First-principles data

tetragonal WHfSe5 (I4mm, No. 107); DFT-PBE; density 4.417 g/cm³; average nearest-neighbor distance 2.420 Å; lattice constant a 6.843 Å; unit-cell edge length c 12.16 Å; average distance from the Se site to its 2 nearest neighbors 2.482 Å
rhombohedral Cd2PCl (R3m, No. 160); PBE+D3(BJ); density 4.385 g/cm³; average nearest-neighbor distance 2.538 Å; lattice constant a 4.310 Å; unit-cell edge length c 20.57 Å; average distance from the P site to its 4 nearest neighbors 2.485 Å
tetragonal Cu2LaBaO6 (P4/mmm, No. 123); DFT-PBE; density 6.841 g/cm³; average nearest-neighbor distance 2.118 Å; lattice constant a 3.923 Å; unit-cell edge length c 7.874 Å; average distance from the Cu site to its 6 nearest neighbors 1.970 Å
trigonal NbSSe (P-3m1, No. 164), P-3m1 order with 15% unlike pairs; PBE+D3(BJ); density 5.691 g/cm³; average nearest-neighbor distance 2.527 Å; lattice constant a 3.361 Å; unit-cell edge length c 24.33 Å
orthorhombic TaTi4N5 (Immm, No. 71); DFT-PBEsol; density 7.677 g/cm³; average nearest-neighbor distance 2.107 Å; lattice constant a 3.002 Å; b-axis lattice constant 4.247 Å; unit-cell edge length c 15.01 Å; average distance from the Ta site to its 6 nearest neighbors 2.144 Å
cubic boron antimonide; DFT-PBEsol; density 6.143 g/cm³; average nearest-neighbor distance 2.266 Å; lattice constant a 5.234 Å; average distance from the Sb site to its 4 nearest neighbors 2.266 Å
ThO2 (P42/mnm); DFT-r2SCAN; density 8.447 g/cm³; average nearest-neighbor distance 2.324 Å; lattice constant a 5.262 Å; unit-cell edge length c 3.749 Å; d_min(Th–any atom) 2.324 Å [measured: ThO2 (Fm-3m): density = 9.86 g/cm³ (theoretical density)]
LaYAl2O6 (I-42m); DFT-r2SCAN; density 5.979 g/cm³; average nearest-neighbor distance 1.998 Å; lattice constant a 5.272 Å; unit-cell edge length c 7.549 Å; average distance from the Y site to its 12 nearest neighbors 2.652 Å
Cu2Se (Pn-3m); DFT-PBEsol; density 5.012 g/cm³; average nearest-neighbor distance 2.230 Å; lattice constant a 5.149 Å; average distance from the Se site to its 4 nearest neighbors 2.230 Å [measured: Cu2Se (β, CaF2 type, Fm-3m): density = 6.75 g/cm³]
orthorhombic silver tetrafluoroborate (Cmcm, No. 63); DFT-PBEsol; density 3.991 g/cm³; average nearest-neighbor distance 1.589 Å; lattice constant a 7.033 Å; b-axis lattice constant 6.359 Å; unit-cell edge length c 7.244 Å; average distance from the Ag site to its 8 nearest neighbors 2.560 Å
PbNbCSn (P3m1); rev-vdW-DF2; density 8.157 g/cm³; average nearest-neighbor distance 2.439 Å; lattice constant a 3.433 Å; unit-cell edge length c 25.78 Å; average distance from the Nb site to its first coordination shell 2.050 Å
Pb2CoSe2Te (P3m1); DFT-PBEsol; density 8.843 g/cm³; average nearest-neighbor distance 2.712 Å; lattice constant a 3.760 Å; unit-cell edge length c 11.63 Å; average distance from the Co site to its 6 nearest neighbors 2.480 Å